Calculated properties

Crystal & Symmetry & Functional & Result \\
\hline
Ca₄Ga₂Al & R-3m & DFT (r2SCAN) & mean Bader basin volume (Ca) 16.9 Å³; mean Bader basin volume (Ga) 47.3 Å³; mean Bader basin volume (Al) 32.3 Å³ \\
Ag₂SiSe₃ & P2₁/c & DFT (r2SCAN) & volume 24.4 Å³/atom \\
CaZrWO₆ & P-31c & DFT (r2SCAN) & bulk modulus 110 GPa \\
CuAl₅Te₈ & F-43m & hybrid DFT (HSE06) & computed band gap 0.81 eV \\
KIn₂Sn₂Cl₇ & Imm2 & r2SCAN+rVV10 & electron effective mass 1.50 m_e \\
iron monoaluminide & Imma & DFT (r2SCAN) & states at the Fermi level per eV per atom of its element (Fe 3d) 0.60; states at the Fermi level per eV per atom of its element (Al 3p) 0.12 \\
α-PtO2 & P-3m1 & r2SCAN+rVV10 & bulk over shear modulus 1.51; longitudinal sound speed 4.11 km/s; transverse sound speed 2.44 km/s; mean sound speed 2.70 km/s; Debye temperature 358 K; minimum lattice thermal conductivity 0.99 W/(m K) \\
Tl2SnS2 & P21/c & r2SCAN+rVV10 & electrons per atom (filled shells, Tl 6s) 1.8; band centre from the valence band top (filled shells, Tl 6s) -5.08 eV; electrons per atom (filled shells, Tl 6p) 1.1; electrons per atom (filled shells, Sn 5s) 1.6; band centre from the valence band top (filled shells, Sn 5s) -6.08 eV; electrons per atom (filled shells, Sn 5p) 1.8 \\
LaYSc₆ & P-6m2 & DFT (r2SCAN) & absorption of a small sphere in water (400 to 700 nm) 18 μm²/μm³; absorption of a small sphere in water (700 to 1350 nm) 5.8 μm²/μm³ \\
AgICl₂ & C2/m & r2SCAN+rVV10 & volume 27.1 Å³/atom \\
Hf₃Ti₄TaN₈ & R-3m & DFT (r2SCAN) & states at the Fermi level 0.39 per eV per atom \\
NaTaOCl₄ & C2 & r2SCAN+rVV10 & mean Bader basin volume (Na) 10.2 Å³; mean Bader basin volume (Ta) 10.1 Å³; mean Bader basin volume (O) 14.5 Å³; mean Bader basin volume (Cl) 30.2 Å³ \\
CuZn₅ & Pmma & DFT (r2SCAN) & unscreened plasma energy of free electrons 8.09 eV; least unscreened plasma energy over polarisations 7.99 eV; lowest plasmon 12.34 eV; plasmonic quality −ε1/ε2 at 633 nm 0.08; sunlight absorbed by an opaque piece 27 %; daylight through a 10 nm film 9 % \\
Ca₂BiVO₆ & Cmc2₁ & DFT (r2SCAN) & bulk over shear modulus 2.17; longitudinal sound speed 4.75 km/s; transverse sound speed 2.54 km/s; mean sound speed 2.83 km/s; Debye temperature 344 K; minimum lattice thermal conductivity 0.91 W/(m K) \\
YFeSi₃ & I4mm & DFT (r2SCAN) & field gradient Vzz (Y) 2.21 ×10²¹ V/m²; field gradient's asymmetry (Y) 0.00; field gradient Vzz (Fe) -0.81 ×10²¹ V/m²; field gradient's asymmetry (Fe) 0.00 \\
Cs₃KZn₂H₈ & P-3m1 & DFT (r2SCAN) & nearest neighbours (Zn–H) 1.62 Å; nearest neighbours (K–H) 2.62 Å; nearest neighbours (Cs–H) 2.99 Å \\
BZBP & Pmn2₁ & DFT (r2SCAN) & elastic constant (C44) 27.1 GPa; elastic constant (C55) 70.1 GPa; elastic constant (C66) 44.1 GPa \\
Cs₄BaCa₃F₁₂ & Im-3m & hybrid DFT (HSE06) & computed band gap 8.59 eV \\
CaPdAuGa₂ & P4/nmm & DFT (r2SCAN) & mean Bader basin volume (Ca) 14.0 Å³; mean Bader basin volume (Pd) 21.6 Å³; mean Bader basin volume (Au) 27.9 Å³; mean Bader basin volume (Ga) 16.5 Å³ \\
C24H18Cl4Mn2N12 & P-1 & r2SCAN+rVV10 & formation energy -0.12 eV/atom \\
In₄Sn₄Bi & I4/mmm & DFT (r2SCAN) & field gradient Vzz (Bi) 10.3 ×10²¹ V/m²; field gradient's asymmetry (Bi) 0.00; quadrupole coupling size (Bi) 106 MHz; highest NQR line (Bi) 17.6 MHz \\
C₅H₆Cl₂GaN & P-1 & r2SCAN+rVV10 & formation energy -0.30 eV/atom \\
Ag7SnTe6 & R3 & r2SCAN+rVV10 & band centre from the Fermi level (filled shells, Te 5s) -11.26 eV; electrons per atom (filled shells, Te 5p) 4.6; band centre from the Fermi level (filled shells, Te 5p) -2.67 eV \\
Nd3Si2S8Br & C2/c & DFT (r2SCAN) & electron density of states mass 2.7 m_e; effective density of conduction states at 300 K 1.1e+20 per cm³; distance to the next conduction band 0.00 eV; hole mass 2.2 m_e; hole density of states mass 3.8 m_e; effective density of valence states at 300 K 1.8e+20 per cm³ \\